Li2RbF3 (I4/mmm)
functional: r2SCAN0
computed minimum direct band gap: 11.14 eV
D_calc: 3.64 g/cc
energy above the convex hull of competing phases: 19 meV atom⁻¹

HoPbF5 (C2/c)
functional: HSE06
formation energy: -3.51 eV atom⁻¹